Computed values

Within r2SCAN, an O atom (bonded to 3 Ga; 2.10 Å from the defect) at an O vacancy (charge +2; the missing O was bonded to 2 In and 1 Ga; nearest metals Ga at 2.0 Å, In at 2.4 Å, Zn at 2.8 Å, Ga at 2.8 Å and In at 2.8 Å) in amorphous InGaZnO$_4$ with a low mass density of 4.75 g cm⁻³ (remark: not checked against measurements; a learned potential made the glass; includes a lasting rearrangement of the glass; without the cell's charged background, about 0.2 eV higher per unit of positive charge; with the core hole its sign may differ) is found to have an initial-state O 1s binding-energy shift (relative to its element's mean in the defect-free film) of 1.05 eV and an initial-state O 1s binding-energy shift (relative to the same atom without the defect) of 0.30 eV.